Task: estimate the PBEsol result for Mg3Cd2O5 in I4/mmm (+2.4% biaxial strain in the (100) plane).
Answer: conduction-band effective mass 0.21 m_e

Q: What does PBE+D3(BJ) give for berndtite (tin disulfide) in P-3m1, trigonal?
A: The ρ_calc is 4.497 g/cm^3, the ⟨dNN⟩ is 2.582 angstrom, the unit cell dimension a is 3.667 angstrom, the c-axis length is 5.797 angstrom and the ⟨d⟩ from the Sn site to its 6 NNs is 2.582 angstrom.
In experiments on it, the density is 4.46 g/cm³ (berndtite (beta)) and a = 3.646, c = 5.88 Å (CdI2 type).

Q: What does PET-OMat-S (machine-learned potential) give for Cr2NiO3 in P-3m1?
A: The highest Γ-point phonon frequency of the simulation cell is 474.4 1/cm.

Task: estimate the PBEsol result for LiScCo4Se8 in F-43m, cubic.
Answer: bulk modulus B0 82 GPa